Compound	Symmetry	Case	Theory	Remark	Result
Co3GaAl2In	C2/m	biaxially strained by -1.5% in the (001) plane	PBEsol	-	total magnetic moment per atom 0.12 μ_B/atom
Sc3VRu4	R-3m	-	PET-OMat-S (machine-learned potential)	without LO-TO splitting	maximum zone-center phonon frequency (no LO-TO splitting) 269 1/cm
CdBi2S4	R-3m	-	r²SCAN+D3(BJ)	-	E_form -0.57 eV atom⁻¹
HfCrIr6	P4/mmm	-	SevenNet-l3i5 (machine-learned potential)	-	B_0 296 GPa
CaNi2O3	Immm	-	PBEsol	-	E_form -1.38 eV atom⁻¹
Mg3Nb2O8	C2/m	-3% uniaxial strain parallel to [100]	TASK	-	calculated bandgap 5.34 eV
Yb2Sc2O	P4/mmm	at p = 8 GPa	OFR2	-	cell volume per atom 18.7 Å³/atom
MnCo7	Im-3m	-	HSE06	-	cell volume per atom 12.0 Å³/atom